First-principles data

otherwise hydrogen-terminated Si(001)-2×1 surface, reaction SnH2* → Sn* + H2(g) (elimination from an adsorbed fragment; the group's H leaves with one of its own H atoms) bridging neighbouring atoms of two dimers in one row (Si and Si), 2.36 nm² cell by r²SCAN+rVV10 (remark: its k-points omit Γ, so the gap may be too wide) → slab ε_LUMO referenced to the vacuum level (after the step, any evolved gas removed) -3.73 eV
α-cristobalite SiO2(101) at a hydroxyl coverage of 4.9 nm⁻² (one OH per silanol Si), reaction O-InMe2* + H → O-InMe(CH2)* + H2 (hydrogen abstraction by a radical; following O-H* + InMe3 → O-InMe2* + CH4; the grafted In is bonded to one O and one OH of the surface), 1.63 nm² cell by HSE06-D3(BJ)//r²SCAN+rVV10 → slab ε_LUMO referenced to the vacuum level (after the step, any evolved gas removed) -2.54 eV
H-terminated 4H-SiC(0001) (except at the reaction site), reaction CH3* + H* → CH4(g) (recombinative desorption) at two neighbouring top atoms (Si-CH3 and Si-H), 0.98 nm² cell by HSE06-D3(BJ)//r²SCAN+rVV10 (remark: its k-points omit Γ, so the gap may be too wide) → slab ε_LUMO referenced to the vacuum level (after the step, any evolved gas removed) -3.42 eV
Ge(111) with a monolayer of Cl (one on each outermost Ge atom), etch step (*Ge)3GeCl + HF(g) → (*Ge)3GeF + HCl(g) (HF replacing Cl), 1.25 nm² cell by r²SCAN+rVV10 (remark: its k-points omit Γ, so the gap may be too wide) → position of the slab's lowest empty electronic level after the step and loss of any gaseous product (vacuum level set to zero) -4.99 eV
β-Si3N4(0001) with 6.0 NH2 and 6.0 NH per nm², reaction N-H* + SiH2(NHtBu)2 → N-SiH(NHtBu)2* + H2 (first ligand exchange), 1.50 nm² cell by HSE06-D3(BJ)//r²SCAN+rVV10 → slab ε_LUMO referenced to the vacuum level (after the step, any evolved gas removed) -0.88 eV
otherwise chlorine-terminated Si(001)-2×1 surface, reaction CH3* + H* → CH4(g) (recombinative desorption) at the two atoms of one dimer (Ge-CH3 and Ge-H), 2.36 nm² cell by HSE06-D3(BJ)//r²SCAN+rVV10 (remark: its k-points omit Γ, so the gap may be too wide) → slab ε_LUMO referenced to the vacuum level (after the step, any evolved gas removed) -4.87 eV
(10-10) face of AlN with all outermost Al singly NH2-terminated and all outermost N singly H-terminated, reaction N-AlMeCl* + H → N-AlCl(CH2)* + H2 (hydrogen abstraction by a radical; following N-H* + AlMe2Cl → N-AlMeCl* + CH4; the grafted Al is bonded to one N and one NH2 of the surface), 0.93 nm² cell by HSE06-D3(BJ)//r²SCAN+rVV10 → slab ε_LUMO referenced to the vacuum level (after the step, any evolved gas removed) -2.45 eV
bare (101) surface of anatase TiO2, etch step *Ti + *OH + HBr(g) → *Ti-Br + H2O(g) (HBr turning OH into H2O; once the site has reacted with 1 HBr), 1.16 nm² cell by HSE06-D3(BJ)//r²SCAN+rVV10 → position of the slab's lowest empty electronic level after the step and loss of any gaseous product (vacuum level set to zero) -5.06 eV
hydroxylated monoclinic HfO2(-111), with 2.3 terminal OH and 2.3 bridging OH per nm², reaction O-H* + AlMe2(OiPr) → O-AlMe(OiPr)* + CH4 (first ligand exchange), 1.31 nm² cell by HSE06-D3(BJ)//r²SCAN+rVV10 → slab ε_LUMO referenced to the vacuum level (after the step, any evolved gas removed) -1.58 eV